Simulation summary

HSE06 run on C₂₂H₂₈N₆O₈Zn in P1̄ finished: computed band gap = 3.69 eV
r2SCAN run on delta-Pu in Fm-3m finished: computed band gap = 0.00 eV; vs measured: band gap = 0 eV (δ (fcc), a metal, no gap)
r2SCAN run on TiZr₂ScN₄ in P2/m finished: computed band gap = 0.00 eV
HSE06 run on C₁₂H₁₂NO₂P in P2₁ finished: computed band gap = 4.92 eV